Ba4Sb6O19 (I23), point defect La_Ba, defect formation energy minimized over growth conditions
functional: r2SCAN with HSE06 band edges
remark: further charges may be stable
formation energy with Fermi level at valence band top (charge +1): -1.36 eV
formation energy with Fermi level at valence band top (charge 0): 1.37 eV